{"compound": "metamunirite (sodium metavanadate)", "method": "r²SCAN+rVV10", "compression modulus [GPa]": 43}
{"compound": "rhombohedral MgO12Re2Sr4", "space_group": "R-3m", "method": "DFT-HSE06", "calculated direct gap E_g^dir [eV]": 3.26}